rhombohedral CdInAsS in R3m; DFT-PBEsol; lowest zone-center optical phonon frequency (negative if imaginary) 41.01 cm^-1
tetragonal RhCu4Al5 in P4/m; PET-MAD-S 1.6 (machine-learned potential); lowest zone-center optical phonon frequency (negative if imaginary) 99.01 cm^-1
orthorhombic Ba5RhAu2 in Pbam; PET-OMAD-S (machine-learned potential); lowest zone-center optical phonon frequency (negative if imaginary) 18.60 cm^-1
rhombohedral CdHg2Zn2Se5 in R3m; DFT-PBEsol; lowest zone-center optical phonon frequency (negative if imaginary) 18.78 cm^-1
tetragonal MgGa2Te4 in I-42m; DFT-PBEsol; lowest zone-center optical phonon frequency (negative if imaginary) 53.17 cm^-1
tetragonal TaNi in P4/nmm; EAM (force field); lowest zone-center optical phonon frequency (negative if imaginary) 109.5 cm^-1
tetragonal Ti4Ag3 in I4/mmm; EAM (force field); lowest zone-center optical phonon frequency (negative if imaginary) 53.98 cm^-1
ThCuAsO in P4/nmm; SG4; lowest zone-center optical phonon frequency (negative if imaginary) 80.73 cm^-1
trigonal Ti3Cu4Al2 in P-3m1; EAM (force field); lowest zone-center optical phonon frequency (negative if imaginary) 61.77 cm^-1
orthorhombic Hf5Zn in Cmmm; PET-OMat-S (machine-learned potential); lowest zone-center optical phonon frequency (negative if imaginary) 87.32 cm^-1
tetragonal Ta2Mo5 in I4/mmm; DFT-PBEsol; lowest zone-center optical phonon frequency (negative if imaginary) 76.49 cm^-1
monoclinic Pd5Te2 in C2/m; PET-OMat-S (machine-learned potential); lowest zone-center optical phonon frequency (negative if imaginary) -32.95 cm^-1
monoclinic Cu2CdGeSSe3 in Cm; PET-OMat-S (machine-learned potential); lowest zone-center optical phonon frequency (negative if imaginary) 45.43 cm^-1
tetragonal Cs2CuMnCl6 in I4/mmm; SevenNet-0 (machine-learned potential); lowest zone-center optical phonon frequency (negative if imaginary) 37.01 cm^-1
orthorhombic Bi2OSF2 in Pmc21; DFT (r2SCAN); lowest zone-center optical phonon frequency (negative if imaginary) -57.29 cm^-1
tetragonal ScTiO in P4/nmm; SevenNet-l3i5 (machine-learned potential) (remark: doubtful: it relaxed to a cell whose proportions differ from the given one's by over 8%); lowest zone-center optical phonon frequency (negative if imaginary) 123.6 cm^-1
hexagonal TiMoAlC in P63mc; DFT-PBEsol; lowest zone-center optical phonon frequency (negative if imaginary) 88.39 cm^-1
tetragonal LaNi2BiAs in P4/nmm; DFT-PBEsol; lowest zone-center optical phonon frequency (negative if imaginary) -30.09 cm^-1
orthorhombic RbSnCl3 (rubidium tin trichloride) in Amm2; PET-OMat-S (machine-learned potential) (remark: doubtful: it relaxed to a cell whose proportions differ from the given one's by over 8%); lowest zone-center optical phonon frequency (negative if imaginary) -59.55 cm^-1
Co6Ga5Ge in Cmmm; DFT-PBEsol; lowest zone-center optical phonon frequency (negative if imaginary) 104.2 cm^-1
triclinic KC2N5H4O6 in P1; SevenNet-l3i5+D3(BJ) (machine-learned potential) (remark: doubtful: it relaxed to a cell whose proportions differ from the given one's by over 8%); lowest zone-center optical phonon frequency (negative if imaginary) 57.06 cm^-1
orthorhombic V3W2Mo3 in Immm; DFT-PBEsol; lowest zone-center optical phonon frequency (negative if imaginary) 105.1 cm^-1
hexagonal CaPd2Sn in P63/mmc; SevenNet-0 (machine-learned potential); lowest zone-center optical phonon frequency (negative if imaginary) 45.57 cm^-1
Mg2CdZn2Se5 in I-4m2; DFT-PBEsol; lowest zone-center optical phonon frequency (negative if imaginary) 40.39 cm^-1